When BaPb₂F₆ (space group P3, No. 143) is calculated with r²SCAN, the magnetization M is 0.00 μB/atom.
We ran r²SCAN+U+rVV10 on Sr₃VO₅ (space group P4/mmm, No. 123) (remark: the magnetic order is undecided) and found that its magnetization M is 0.11 μB/atom.
When Fe₃RuSi₄ (space group R3, No. 146) is calculated with r²SCAN, the magnetization M is 0.51 μB/atom.
We ran r²SCAN on FrRbHfF₆ (space group P6₃mc, No. 186) and found that its magnetization M is 0.00 μB/atom.
When TiTaCo₆ (space group Amm2, No. 38) is calculated with r²SCAN, the magnetization M is 0.00 μB/atom.
We ran r²SCAN on TiRhAs (space group Pnma, No. 62) and found that its magnetization M is 0.00 μB/atom.
We ran r²SCAN on BaRhSb (space group P2₁3, No. 198) and found that its magnetization M is 0.00 μB/atom.
We ran r²SCAN on Mn2Fe3Al3 (space group I4/mmm) (remark: the magnetic order is undecided) and found that its magnetization M is 1.56 μB/atom.